{"formula": "cubic CsPbBr3", "sg": "Pm-3m", "xc": "r²SCAN with spin-orbit coupling", "E_g (r2SCAN+SOC) [eV]": 0.64}